Simulation summary

compound & case & method & remark & result \\
\hline
*MoO$_2$Br$_2$ → *MoO$_2$Br + *Br on CO*-precovered Mo(110), 10.7 CO* nm⁻² & lateral cell area: 1.12 nm² & rev-vdW-DF2 & the saddle has no imaginary mode on a rigid slab & d$_{TS}$(Mo-Br), breaking bond 3.54 Å; total net Bader charge of the adsorbed species in the TS geometry -1.07 e; ZPVE correction to the forward barrier height 0.01 eV \\
reaction Rh(EtCp)(CO)2* → Rh(EtCp)(CO)* + CO* on Rh(111) precovered with 1.3 (EtCp) per nm² & lateral cell area: 1.57 nm² & RPBE//rev-vdW-DF2 & the clean surface's value is doubtful & difference in gas-referenced transition-state energy between the covered and clean surfaces (covered − clean) 0.45 eV \\
tetragonal (P42/nmc) Hf$_{0.5}$Zr$_{0.5}$O$_2$ doped with 12.5 at.% Ti (cation basis) & epitaxial constraint: polar phase (111), biaxial strain +2%, orientation of lowest energy for this phase, 1 SQS, Hf$_{14}$Zr$_{14}$Ti$_4$O$_{64}$ & r2SCAN+rVV10 & this method missed its lab check; the tetragonal cell is distorted, and is tetragonal only on average; linear only in small fields & ⟨ε^S⟩, static relative permittivity 47.3; static relative permittivity perpendicular to the film plane, strain held fixed, 4-fold axis inclined about 55° to the normal 37.3; ε$_{min}$^S (static, smallest principal value) 18.5; intermediate principal static dielectric constant (strain-clamped) 45.4; largest principal static dielectric constant at fixed strain 77.8 \\
C on N's site with added H near the interface of Al2O3 on GaN(0001) & Al$_2$O$_3$/GaN interface 1, gallium-polar (0001) orientation of the GaN, 4.1 Å into the GaN & HISS & one site in one model; shallow levels aren't counted & equilibrium trap charge state with the Fermi level at E$_v$ of GaN 1 e; thermodynamically stable charge state at E$_F$ = E$_{CBM}$ in GaN 0.00 e \\